Crystal & Case & Functional & Remark & Intrinsic activation energy of the surface step, from the adsorbed reactant [eV] \\
\hline
Si2H6* dissociation to 2 SiH3* on Rh(111) pre-covered with 4.0 Cl atoms/nm² & periodic surface cell of 1.01 square nanometres & rev-vdW-DF2 & this method missed its lab check on clean surfaces' barriers; it may split as it lands; the path may rise further; only an estimate, as no saddle converged; further bonds break past the saddle & 0.03 \\